Formula & Space group & measured & Method & G-modulus [GPa] & Elastic modulus [GPa] & Poisson's ratio ν & ρ [g/cm³] & Bulk modulus −V(∂P/∂V) [GPa] & Universal anisotropy index (5G_V/G_R + K_V/K_R − 6) \\
\hline
B₅O₁₂Sc₃ & Pmna & - & r²SCAN & 122 & 308 & 0.26 & 3.76 & 211 & 0.45 \\
Bi₆O₁₅P₂Zn & C2 & - & r²SCAN & 25.8 & 67.5 & 0.31 & 7.82 & 57.8 & 2.2 \\
NiS₄Ti₂ & C2/m & - & r²SCAN & 57.1 & 138 & 0.21 & 4.12 & 78.8 & 0.30 \\
C₇Re₂Sc₅ & Cmmm & - & r²SCAN & 118 & 292 & 0.24 & 6.63 & 189 & 0.45 \\
Cu₂NiRh & P4mm & - & r²SCAN & 74.0 & 197 & 0.33 & 10 & 193 & 2.0 \\
CrTaW₂ & F-43m & - & r²SCAN & 112 & 296 & 0.32 & 16.3 & 274 & 0.24 \\
LaMg₄Rh₂ & P4₂/mnm & - & r²SCAN & 24.0 & 64.4 & 0.34 & 5.11 & 68.1 & 2.5 \\
BaF₇Nb & P2₁/m & - & r²SCAN & 23.5 & 60.0 & 0.28 & 4.61 & 43.5 & 0.77 \\
skutterudite RhSb₃ & - & density = 7.9 g/cm³ (skutterudite, 298 K, X-ray density), bulk modulus = 95 GPa (skutterudite, powder, 298 K, Birch fit below 10 GPa, B0' fixed at 6, high-pressure XRD) & r²SCAN & 59.8 & 149 & 0.25 & 7.71 & 97.5 & 0.12 \\
FeB-type BHf & - & density = 12.19 g/cm³ (orthorhombic) & r²SCAN & 174 & 406 & 0.17 & 12.2 & 203 & 0.13 \\
Hf₃P₄V & P3m1 & - & r²SCAN & 92.1 & 225 & 0.22 & 8.56 & 134 & 0.45 \\
Cu₄Ge₄Tb₃ & Immm & - & r²SCAN & 73.9 & 180 & 0.22 & 8.80 & 108 & 0.11 \\
BiPd₂Te₃ & P-3m1 & - & r2SCAN+rVV10 & 23.4 & 62.4 & 0.33 & 8.87 & 61.3 & 2.0 \\
Na2Li3CoO4 & Pnnm & - & r2SCAN+U & 48.0 & 119 & 0.24 & 3.01 & 75.8 & 0.13 \\
Al₂Pt₃Y & P6₃/mmc & - & r²SCAN & 71.7 & 186 & 0.30 & 11.8 & 150 & 0.08 \\
K₂MnP₂S₆ & P2₁/c & - & r2SCAN+rVV10 & 11.7 & 29.8 & 0.28 & 2.43 & 20.0 & 1.9 \\